[HSE06] NiAl [P213]: electronic DOS in a window of about ±0.2 eV centered on the Fermi energy = 0.243 states/eV per atom
[rVV10] YPdAl5 [P4/mmm, #123], ε_[100] = +1%, uniaxial: electronic DOS in a window of about ±0.2 eV centered on the Fermi energy = 0.317 states/eV per atom, strain energy = 0.831 meV atom⁻¹, longitudinal stress in uniaxial tension (+) or compression (−) = 1.503 GPa
[LDA] MgAl2SnO6 [P-3m1, #164] (remark: doubtful: it relaxed to a cell whose proportions differ from the given one's by over 8%): atomic volume = 10.7 Å^3/atom
[PBEsol] Cu4GeTe5 [R-3m] (remark: doubtful): electronic DOS in a window of about ±0.2 eV centered on the Fermi energy = 0.525 states/eV per atom